DFT results

formula & symmetry & case & theory & result \\
\hline
rock-salt TaC & Fm-3m & (110) surface, 9.5 Å film & vdW-DF-cx & DOS within ~0.2 eV of E$_F$ 0.366 states/eV per atom \\
Fe2CoNiB2 & Fmm2 & (110) surface, 5.3 Å film & LDA & DOS within ~0.2 eV of E$_F$ 0.913 states/eV per atom; electron spin polarization in an energy window around E$_F$ -31.99 % \\
PdAl & - & (001) film, about 7 Å thick, with Pt for the outermost Al & WC & DOS within ~0.2 eV of E$_F$ 0.429 states/eV per atom \\
CoNiSi$_4$ & No. 123 & (101)-oriented surface, film thickness 9.2 Å & WC & DOS within ~0.2 eV of E$_F$ 0.223 states/eV per atom \\